Simulation summary

At the rev-vdW-DF2 level, MoO₂Cl₂ on the (110) surface of molybdenum shows a minimum Mo(ads)-Mo(surf) bond distance of 2.43 Å, a shortest adsorbate-to-substrate Cl–Mo bond distance of 2.64 Å, a shortest adsorbate-to-substrate O–Mo bond distance of 2.05 Å, a maximum Mo-Cl bond length within the adsorbate of 2.76 Å and a maximum Mo-O bond length within the adsorbate of 2.14 Å.